{"compound": "In2TeSe", "space_group": "P3m1", "method": "DFT (LDA)", "theoretical bandgap energy [eV]": 0.00}
{"compound": "CuCoBa2N", "space_group": "P4/mmm", "method": "r2SCAN+rVV10", "atomic volume [Å3/atom]": 22.5}